DFT results

MoWO6 (space group P4/mmm, #123), under biaxial strain of +1.5% in the (001) plane by DFT-r2SCAN → V/N 14.0 Å3/atom